Compound	Case	Method	Remark	Ligand uptake energy (negative = exothermic) [eV]
fluorinated bixbyite In2O3(111), with 3.4 F per nm²	reaction In* + F* + CH3COOH(g) → In(CH3COO)* + HF(g) at a top In atom (originally bonded to 3 O and 3 F), 1.78 nm² cell	r2SCAN+rVV10	not checked against measurements; a state may be metastable	-0.18
fluorinated monoclinic HfO2(-111) surface at a F coverage of 18.3 nm⁻²	reaction Hf(HCOO)3* + F* + HCOOH(g) → Hf(HCOO)4* + HF(g) at a top Hf atom (originally bonded to 6 F; already out on the surface, 6.3 Å from its lattice site), rebuilt surface geometry, in-plane cell area 1.31 nm²	ωB97M-V//r2SCAN+rVV10	not checked against measurements; includes a rearrangement of the surface; the last uptake includes an O atom's return to its site; the surface has many rebuilt forms, and lower ones may exist; the surface is metastable, as it has a lower form	-0.32
InF3(01-12)	reaction In(acnac)* + F* + Hacnac(g) → In(acnac)2* + HF(g) (acnac = 4-iminopent-2-en-2-olate) at a top In atom (originally bonded to 6 F), 1.17 nm² cell	rev-vdW-DF2//r2SCAN+rVV10	not checked against measurements; a state may be metastable; crowded by its periodic images	-0.07
6-fold site of α-AlF3(01-12)	reaction Al* + en(g) → Al(en)* (en = ethylenediamine) at a top Al atom (originally bonded to 6 F), surface area of 1.92 nm² per cell	HSE06-D3(BJ)//r2SCAN+rVV10	not checked against measurements	-3.79
5-fold site on the FeF3(01-12) surface	reaction Fe* + F* + Al(CH3)3(g) → Fe(CH3)* + AlF(CH3)2(g) at a top Fe atom (originally bonded to 5 F), surface area of 1.33 nm² per cell	rev-vdW-DF2//r2SCAN+rVV10	not checked against measurements; its electronic state is in doubt	-1.06
AlN(0001), with three F for every four top Al atoms	reaction Al(OCH3)2* + F* + Si(CH3)3(OCH3)(g) → Al(OCH3)3* + SiF(CH3)3(g) at a top Al atom (originally bonded to 3 N and 3 F), 1.33 nm² cell	RPBE//r2SCAN+rVV10	not checked against measurements; a state may be metastable; the polar slab has an unscreened field	-0.10
SnF4(001) slab	reaction SnI2* + F* + SiI4(g) → SnI3* + SiFI3(g) at a top Sn atom (originally bonded to 6 F), surface area of 1.65 nm² per cell	RPBE//r2SCAN+rVV10	not checked against measurements; a state may be metastable	-0.97
LaCl3(10-10) slab	reaction La(THF)* + THF(g) → La(THF)2* at a top La atom (originally bonded to 8 Cl), surface area of 1.96 nm² per cell	HSE06-D3(BJ)//r2SCAN+rVV10	not checked against measurements; a state may be metastable	-0.50
GaF3(01-12) plus one GaF3 unit	reaction GaI* + F* + HI(g) → GaI2* + HF(g) at the added Ga atom (originally bonded to 6 F), surface area of 2.01 nm² per cell	RPBE//r2SCAN+rVV10	not checked against measurements	-0.25
CuCl(110) slab	reaction Cu* + N2H4(g) → Cu(N2H4)* at a top Cu atom (originally bonded to 3 Cl), surface area of 1.60 nm² per cell	HSE06-D3(BJ)//r2SCAN+rVV10	not checked against measurements; the whole slab distorted, so it may not be the real surface	-0.84
fluorinated rutile SnO2(110) surface with F coverage of 9.3 nm⁻²	reaction Sn(C2H5)2* + F* + C2H6(g) → Sn(C2H5)3* + HF(g) at a top Sn atom (originally bonded to 5 O and 1 F), surface area of 1.29 nm² per cell	RPBE//r2SCAN+rVV10	not checked against measurements; a state may be metastable; sensitive to the slab's thickness	1.61
anatase TiO2(101) covered with 10.3 F per nm²	reaction Ti* + F* + SiH4(g) → TiH* + SiH3F(g) at a top Ti atom (originally bonded to 4 O and 2 F), surface area of 1.16 nm² per cell	ωB97M-V//r2SCAN+rVV10	not checked against measurements; a state may be metastable	0.68
ZnF2(101) slab	reaction Zn(acac)* + F* + Hacac(g) → Zn(acac)2* + HF(g) at a top Zn atom (originally bonded to 5 F), surface area of 1.32 nm² per cell	ωB97M-V//r2SCAN+rVV10	not checked against measurements; a state may be metastable	-0.29
fluorinated α-Al2O3(0001), with 10.2 F per nm²	reaction Al(CH3COO)2* + F* + CH3COOH(g) → Al(CH3COO)3* + HF(g) at a top Al atom (originally bonded to 3 F and 3 O), in a rebuilt form of the surface, 1.37 nm² cell	ωB97M-V//r2SCAN+rVV10	not checked against measurements; the surface has many rebuilt forms, and lower ones may exist	0.07
MgF2(110)	reaction Mg* + F* + Htfac(g) → Mg(tfac)* + HF(g) (tfac = trifluoroacetylacetonate) at a top Mg atom (originally bonded to 5 F), 1.58 nm² cell	HSE06-D3(BJ)//r2SCAN+rVV10	not checked against measurements	-0.55
β-phase ZrF4(100) with a single added ZrF4 unit	reaction Zr* + F* + NH3(g) → Zr(NH2)* + HF(g) at the added Zr atom (originally bonded to 6 F), surface area of 1.54 nm² per cell	HSE06-D3(BJ)//r2SCAN+rVV10	not checked against measurements	0.64
adsorbate-free rutile-type GeO2(110)	reaction Ge(hfac)* + Hhfac(g) → Ge(hfac)2* + H* (on O) at a top Ge atom (originally bonded to 5 O), surface area of 1.43 nm² per cell	rev-vdW-DF2//r2SCAN+rVV10	not checked against measurements; a state may be metastable; sensitive to the slab's thickness	0.45
beta-ZrF4 (-111)	reaction Zr(OCH3)2* + F* + CH3OH(g) → Zr(OCH3)3* + HF(g) at a top Zr atom (originally bonded to 6 F), surface area of 1.80 nm² per cell	rev-vdW-DF2//r2SCAN+rVV10	not checked against measurements; a state may be metastable	0.39
NiF2(110) slab	reaction Ni* + pyridine(g) → Ni(py)* (py = pyridine) at a top Ni atom (originally bonded to 5 F), surface area of 1.20 nm² per cell	ωB97M-V//r2SCAN+rVV10	not checked against measurements	-1.91
(111) surface of nickel with one adatom	reaction NiCl2* + N2H4(g) → NiCl2(N2H4)* at the added Ni atom (originally bonded to 3 Ni), surface area of 1.30 nm² per cell	rev-vdW-DF2//r2SCAN+rVV10	not checked against measurements; a state may be metastable	-1.08
SrF2(111) slab	reaction Sr(py)* + pyridine(g) → Sr(py)2* (py = pyridine) at a top Sr atom (originally bonded to 7 F), surface area of 1.29 nm² per cell	HSE06-D3(BJ)//r2SCAN+rVV10	not checked against measurements; a state may be metastable; crowded by its periodic images	-0.39
beta-PbF2 (111)	reaction Pb* + F* + HI(g) → PbI* + HF(g) at a top Pb atom (originally bonded to 7 F), surface area of 1.35 nm² per cell	r2SCAN+rVV10	not checked against measurements; may include a rearrangement of the surface	-0.75
chlorinated m-HfO2(-111) with 9.2 Cl/nm²	reaction Hf(OiPr)* + Cl* + iPrOH(g) → Hf(OiPr)2* + HCl(g) at a top Hf atom (originally bonded to 4 O and 3 Cl), surface area of 1.31 nm² per cell	HSE06-D3(BJ)//r2SCAN+rVV10	not checked against measurements; a state may be metastable; includes the strain of a crowded layer; may include a rearrangement of the surface	-0.05
CoCl2(10-14) plus one CoCl2 unit	reaction Co* + Cl* + HBr(g) → CoBr* + HCl(g) at the added Co atom (originally bonded to 4 Cl), surface area of 1.49 nm² per cell	rev-vdW-DF2//r2SCAN+rVV10	not checked against measurements	-0.15
5-fold site on the CrF3(01-12) surface	reaction Cr(CH3)* + F* + Al(CH3)3(g) → Cr(CH3)2* + AlF(CH3)2(g) at a top Cr atom (originally bonded to 5 F), surface area of 1.27 nm² per cell	RPBE//r2SCAN+rVV10	not checked against measurements; a state may be metastable; its electronic state is in doubt	0.74
β-Si3N4(0001) with 6.0 F and 6.0 NH per nm²	reaction Si* + F* + Hacnac(g) → Si(acnac)* + HF(g) (acnac = 4-iminopent-2-en-2-olate) at a top Si atom (originally bonded to 3 N and 1 F), 1.50 nm² cell	r2SCAN+rVV10	not checked against measurements	0.69
ScF3(100) at its fivefold site	reaction Sc* + F* + NH3(g) → Sc(NH2)* + HF(g) at a top Sc atom (originally bonded to 5 F), 1.62 nm² cell	r2SCAN+rVV10	not checked against measurements; includes a rearrangement of the surface	1.02
CaF2(111) slab	reaction CaI* + F* + SiI4(g) → CaI2* + SiFI3(g) at a top Ca atom (originally bonded to 7 F), surface area of 1.52 nm² per cell	r2SCAN+rVV10	not checked against measurements; a state may be metastable	-0.56
MnCl2(10-14)	reaction Mn* + en(g) → Mn(en)* (en = ethylenediamine) at a top Mn atom (originally bonded to 5 Cl), 1.58 nm² cell	r2SCAN+rVV10	not checked against measurements	-1.80
CdF2(111) slab	reaction Cd* + F* + Sn(acac)2(g) → Cd(acac)* + SnF(acac)(g) at a top Cd atom (originally bonded to 7 F), surface area of 1.50 nm² per cell	HSE06-D3(BJ)//r2SCAN+rVV10	not checked against measurements	-0.32
CuCl2(001) slab	reaction Cu* + SMe2(g) → Cu(SMe2)* at a top Cu atom (originally bonded to 4 Cl), surface area of 1.67 nm² per cell	r2SCAN+rVV10	not checked against measurements; a lower magnetic state may exist; a state may be metastable	-0.29
fluorinated bixbyite Y2O3(111), with 3.1 F per nm²	reaction Y* + TMEDA(g) → Y(TMEDA)* (TMEDA = tetramethylethylenediamine) at a top Y atom (originally bonded to 3 O and 3 F), 1.94 nm² cell	r2SCAN+rVV10	not checked against measurements	-1.14